Computed values

crystal & space group & system & method & theoretical band gap [eV] \\
\hline
CaZnO2 & Pmmn & -1.2% biaxial strain in the (001) plane & HSE06@PBE & 4.30 \\